At the DD-PBE0 on HSE06 geometries level, an Al_Si center in hafnon (hafnium silicate) (charge 0, spin 1/2, about Cs symmetry, nucleus: Hf with 8 O at 2.05 to 2.29 Å, 2.2 Å from the atom with the most spin) (remark: a lower, rearranged state exists) shows a Voronoi spin population of the atom of -0.009 electrons.
According to r²SCAN ΔSCF on HSE06 geometries, an In atom (bonded to 5 O at 2.02 to 2.26 Å; 0.7 Å into the amorphous SiO2 from the interface) in a stack of amorphous InGaZnO4 capped with amorphous SiO2 (remark: atoms' shifts narrowly missed their lab check; one small model of the interface; includes this model's interface dipole) has a core-level shift (CLS) of In 3d from its mean binding energy at interior sites of the amorphous InGaZnO4 of 0.63 eV.
According to RPBE + harmonic transition-state theory on rescaled r²SCAN geometries and vibrations, diffusion of interstitial Cl in tantalum carbide (Fm-3m, no. 225) (at rest Cl takes a site of C and pushes that atom out, under 1 bar each of HCl and H2, as if the solution stayed dilute and no compound formed) (remark: not checked against measurements; the small cell strains the interstitial, raising its energy; the small cell strains the saddle, raising its energy; a lower path may have been missed) has a log₁₀ of the permeability Φ (atoms m⁻¹ s⁻¹) at 100 °C of -154.4, a log₁₀ of the permeability Φ (atoms m⁻¹ s⁻¹) at 400 °C of -78.0 and a log₁₀ of the permeability Φ (atoms m⁻¹ s⁻¹) at 800 °C of -42.5.
According to r²SCAN, a Zn atom (bonded to 4 O at 1.88 to 2.27 Å) in amorphous In-Ga-Zn oxide (In:Ga:Zn = 5:1:3) (defect-free, quenched sample 2) (remark: such values missed their lab check; a learned potential made the glass) has a QCC C_Q for Zn-67 of 41.7 MHz and a η_Q of 0.64.